Computed values

According to LAK ΔSCF on r2SCAN geometries, the O atom (of those within 4 Å) whose 1s level changes most at an O vacancy holding two H (charge 0) in amorphous In-Ga-Zn oxide (In:Ga:Zn = 2:1:2) (remark: not checked against measurements; a learned potential made the glass; some sites include a lasting rearrangement of the glass) has a core-level O 1s binding-energy shift (relative to its element's mean in the defect-free film, mean over 7 sites) of -0.07 eV, a core-level O 1s binding-energy shift (relative to its element's mean in the defect-free film, lowest of 7 sites) of -0.78 eV, a core-level O 1s binding-energy shift (relative to its element's mean in the defect-free film, highest of 7 sites) of 0.74 eV and a scatter (1σ) of the core-level O 1s binding-energy shift (over 7 sites) of 0.51 eV.

According to r2SCAN ΔSCF, an O atom (neighbours In at 2.04 Å (which has 6 O), In at 2.05 Å (5 O), In at 2.11 Å (5 O)) in amorphous InZnO_x (In/Zn = 2/1) (defect-free, melt-quenched sample 8) (remark: not checked against measurements; a learned potential made the glass) has a core-level O 1s binding-energy shift (relative to its element's mean in the defect-free film) of -0.35 eV.

At the PBEsol ΔSCF on r2SCAN geometries level, Ni on Ga's site in β-Ga2O3 (space group C2/m) (charge +1, on the Ga site with 6 O at 1.94 to 2.07 Å, atom: O with 2 Ga at 1.88 to 1.99 Å and 1 Ni at 1.89 Å, 1.9 Å from the defect) (remark: such values missed their lab check; less sure, as charge may have moved towards the hole) shows a core-level O 1s binding-energy shift (relative to the same site in the perfect crystal) of 0.37 eV and a core-level O 1s binding-energy shift (relative to the mean over O's sites in the perfect crystal) of 0.15 eV.

According to r2SCAN ΔSCF, an O atom (neighbours Zn at 1.96 Å (which has 4 O), Ga at 1.99 Å (5 O), Zn at 2.03 Å (4 O), Zn at 2.06 Å (4 O); 3.7 Å from the defect) at interstitial H (charge -1; as H on metal; nearest metals Zn at 1.7 Å, Zn at 1.7 Å, Zn at 2.6 Å, Zn at 2.7 Å and Zn at 3.0 Å) in In-Ga-Zn oxide (amorphous, 2:1:3 metal atomic ratio) (remark: not checked against measurements; a learned potential made the glass; usually not the lowest form at this charge; includes a lasting rearrangement of the glass; without the cell's charged background, about 0.2 eV higher per unit of positive charge) has a core-level O 1s binding-energy shift (relative to its element's mean in the defect-free film) of -0.07 eV.

At the HSE06 ΔSCF on r2SCAN geometries level, an O atom (neighbours Ga at 1.88 Å (which has 4 O), Ga at 1.92 Å (4 O), In at 2.25 Å (5 O); H at 2.25 Å; 2.25 Å from the defect) at interstitial H (charge -1; as H on metal; nearest metals Ga at 1.7 Å, In at 1.8 Å, Ga at 2.3 Å, In at 2.8 Å and Ga at 3.6 Å) in amorphous In-Ga oxide (In:Ga = 1:5) (remark: not checked against measurements; a learned potential made the glass; usually not the lowest form at this charge; without the cell's charged background, about 0.2 eV higher per unit of positive charge) shows a core-level O 1s binding-energy shift (relative to its element's mean in the defect-free film) of -0.40 eV.

At the RPBE ΔSCF on r2SCAN+rVV10 geometries level, an O atom (bonded to Mo, and to Ir of the surface) of intact adsorbed MoOCl4 on Ir(111), with a quarter layer of O in fcc hollows (2×2) (coverage 0.98 per nm²) (remark: not checked against measurements; at best metastable, as a reacted form is lower) shows a core-level O 1s binding-energy shift (relative to O bonded to Mo in gaseous MoOCl4, after adding the adsorbate-free surface's work function) of -3.15 eV.

According to r2SCAN ΔSCF, an O atom (neighbours Ga at 1.96 Å (which has 5 O), In at 2.08 Å (6 O), In at 2.08 Å (5 O); 2.61 Å from the defect) at an O vacancy holding one H (charge +1; as H on metal; the missing O was bonded to 4 In; nearest metals In at 2.2 Å, In at 2.2 Å, In at 2.4 Å, In at 2.6 Å and In at 3.6 Å) in amorphous In-Ga oxide (In:Ga = 2:1) (remark: not checked against measurements; a learned potential made the glass; without the cell's charged background, about 0.2 eV higher per unit of positive charge) has a core-level O 1s binding-energy shift (relative to its element's mean in the defect-free film) of -0.42 eV.

At the PBEsol ΔSCF on r2SCAN+rVV10 geometries level, an O atom (bonded to 3 Co of the surface) of the adsorbed product of the step OH* → O* + H* (earlier: OH is adsorbed alone) on clean Co(0001) (surface concentration Γ = 1.19 nm⁻²) (remark: not checked against measurements; the product may have lower forms) shows a core-level O 1s binding-energy shift (relative to O bonded to 2 H in gaseous H2O, after adding the adsorbate-free surface's work function) of -5.14 eV.